formula  case  functional  distance of the Na atom from the lattice site, charge 0 [Å]
alpha-Al2O3  sodium incorporated on the aluminum sublattice (Na_Al)  HSE  0.19